Simulation summary

According to r2SCAN+rVV10, V$_{2}$S$_{3}$Te (space group P3m1) has a near-Fermi-level density of states (DOS, window half-width ≈ 0.2 eV) of 0.328 states/eV per atom, a spin polarization near E$_{F}$ of -73.33 % and a maximum site-projected spin moment of 0.980 μB. According to LDA, NiPdTe$_{4}$ (space group P2/m) has a near-Fermi-level density of states (DOS, window half-width ≈ 0.2 eV) of 0.488 states/eV per atom.